LDA gives the ferroelectric orthorhombic phase of ZrO$_{2}$ with 12.5% Ge on cation sites, the dopants filling neighbouring cation layers perpendicular to [100] one after another (uniform switching with interconversion of polar and spacer layers, Zr$_{28}$Ge$_{4}$O$_{64}$ supercell, no external stress) (remark: not checked against measurements) a switching barrier of 20.7 meV per formula unit, an energy of the reversed state relative to the start, with the dopants left in place of 3.0 meV per formula unit and a spontaneous polarization (half the charge switched along c) of 40.5 μC/cm².

r²SCAN predicts that La,Al-codoped polar orthorhombic (Pca2_1) HfO$_{2}$ with La on 3.12% and Al on 3.12% of the cation sites and compensating vacancies on 1.56% of the O sites (zero stress, single Hf$_{30}$LaAlO$_{63}$ SQS, homogeneous polarization switching via Pbcm, O ions crossing the cation planes) (remark: not checked against measurements) has a switching barrier of 164.1 meV per formula unit, an energy of the reversed state relative to the start, with the dopants left in place of 1.4 meV per formula unit and a spontaneous polarization (half the charge switched along c) of 69.3 μC/cm².

HSE06 on r2SCAN+rVV10 geometries gives wurtzite Ga0.75Sc0.25N with B on 4.17% of the cation sites (stress-free, one quasi-random Ga34Sc12B2N48 cell, lowest unconstrained path found for polarization reversal in 48 formula units) (remark: not checked against measurements) a switching barrier of 80.5 meV per formula unit.

r²SCAN gives polar orthorhombic (Pca21) ZrO2 with Sr on 3.12% of the cation sites and compensating vacancies on 1.56% of the O sites ((001) film at -2% biaxial strain, one quasi-random Zr31SrO63 cell, lowest unconstrained path found for polarization reversal in 32 formula units) (remark: not checked against measurements; the path passes a structure below both polar states) a switching barrier of 25.9 meV per formula unit.